Formula; Case; Functional; Remark; Result
bare tetragonal SrTiO3(001), TiO2-ended; etch step CF3I(g) → CF3 (on 1 O and 1 Ti) + I (on 1 Ti) (CF3I breaking its C-I bond), 1.21 nm² cell; HSE06-D3(BJ)//r2SCAN+rVV10; not checked against measurements; "ΔE‡ relative to the adsorbed state 2.25 eV; apparent activation barrier relative to the separated reactants 1.59 eV; backward reaction barrier 4.41 eV; largest cumulative energy rise between any state and a later one on the reaction pathway 2.25 eV"
reaction Mo((CH3)3CN)(N(CH3)2)2* → Mo(N(CH3)2)2* + (CH3)3CN* on Mo/N-terminated β-Mo2N(001); -; r2SCAN+rVV10//rev-vdW-DF2; "the same calculation in rev-vdW-DF2 missed its lab check; the program warned about an electronic state; the barrier may be too low, as DFT didn't follow the whole path"; activation energy (E_a) relative to the adsorbed reactant state 1.18 eV